{"formula": "RaNiO3", "sg": "R-3m", "xc": "r²SCAN+U", "remark": "the magnetic order is undecided", "largest atomic magnetic moment [Bohr magnetons]": 0.27, "Js [T]": 0.00, "energy change from FM to the most stable non-FM ordering [meV per magnetic atom]": 0.0}
{"formula": "CuGd2MnO6", "sg": "P21/m, no. 11", "xc": "r²SCAN+U", "largest atomic magnetic moment [Bohr magnetons]": 6.86, "Js [T]": 0.00, "energy change from FM to the most stable non-FM ordering [meV per magnetic atom]": -14}